Simulation summary

crystal; system; method; remark; result
Σ53 (6-41)[11-2] symmetric tilt grain boundary in CsCl-type RuAl; -; r²SCAN + Landauer transport; this method missed its lab check on pure metals' clean boundaries; "areal resistance 1.18 fΩ m²; electron reflection coefficient R (mean) 61.6 %; specific Landauer conductance (per unit area) 0.5217 ×10¹⁵ S/m²"
the fcc Ir(111) / 3.5 O atoms per nm² / fcc Ir(111) junction; listed from the bottom up, close-packed rows parallel, the two leads aligned; PBEsol + Landauer transport; "the same calculation in r2SCAN missed its lab check on sharp joins of pure metals; an idealized interface"; "areal resistance 0.266 fΩ m²; electron reflection coefficient R (mean) 33.5 %; specific Landauer conductance (per unit area) 1.260 ×10¹⁵ S/m²"
asymmetric 41.0° grain boundary (1 -11 7)/(3 -3 1) (Σ57) in fcc Cu; -; LAK + Landauer transport; "the same calculation in r2SCAN missed its lab check; a lower structure may exist"; "areal resistance 0.199 fΩ m²; mean electron reflection probability for incidence from the (1 -11 7) grain 19.2 %; mean electron reflection probability for incidence from the (3 -3 1) grain 18.1 %; specific Landauer conductance (per unit area) 0.9389 ×10¹⁵ S/m²"
Σ17 (410)[001] symmetric tilt grain boundary in bcc W; -; PBEsol + Landauer transport; the same calculation in r2SCAN missed its lab check; "areal resistance 1.03 fΩ m²; electron reflection coefficient R (mean) 49.8 %; specific Landauer conductance (per unit area) 0.4811 ×10¹⁵ S/m²"
Σ5 (430)/(100)[001] asymmetric tilt grain boundary in CsCl-type NiAl; -; r²SCAN + Landauer transport; this method missed its lab check on pure metals' clean boundaries; "areal resistance 0.951 fΩ m²; mean electron reflection probability for incidence from the (430) grain 50.0 %; mean electron reflection probability for incidence from the (100) grain 47.8 %; specific Landauer conductance (per unit area) 0.5140 ×10¹⁵ S/m²"
Σ5 (210)[001] symmetric tilt grain boundary in bcc Ta; -; PBEsol + spin-orbit coupling + Landauer transport; "the same calculation in r2SCAN missed its lab check; may include another fault beside the boundary; may depend on the cell's size"; "areal resistance 1.16 fΩ m²; electron reflection coefficient R (mean) 67.3 %; specific Landauer conductance (per unit area) 0.5821 ×10¹⁵ S/m²"
the Σ51 (117)[1-10] symmetric tilt grain boundary in bcc Mo; -; LAK + Landauer transport; the same calculation in r2SCAN missed its lab check; "areal resistance 0.722 fΩ m²; electron reflection coefficient R (mean) 46.3 %; specific Landauer conductance (per unit area) 0.6412 ×10¹⁵ S/m²"
(11-23)[1-100] STGB in hcp Zr; -; PBEsol + Landauer transport; "the same calculation in r2SCAN missed its lab check; a lower structure may exist"; "areal resistance 3.78 fΩ m²; electron reflection coefficient R (mean) 68.5 %; specific Landauer conductance (per unit area) 0.1814 ×10¹⁵ S/m²"
the asymmetric 43° grain boundary (-6 4 2 11)/(3 -2 -1 -1) in hcp Ru; -; PBEsol + Landauer transport; the same calculation in r2SCAN missed its lab check; "areal resistance 0.814 fΩ m²; mean electron reflection probability for incidence from the (-6 4 2 11) grain 59.7 %; mean electron reflection probability for incidence from the (3 -2 -1 -1) grain 53.9 %; specific Landauer conductance (per unit area) 0.6978 ×10¹⁵ S/m²"
Σ9 (111)/(-1-15)[1-10] asymmetric tilt grain boundary in rock-salt TiN; -; LAK + Landauer transport; "the same calculation in r2SCAN missed its lab check on pure metals' clean boundaries; a lower structure may exist"; "areal resistance 1.73 fΩ m²; mean electron reflection probability for incidence from the (111) grain 70.1 %; mean electron reflection probability for incidence from the (-1-15) grain 66.7 %; specific Landauer conductance (per unit area) 0.3946 ×10¹⁵ S/m²"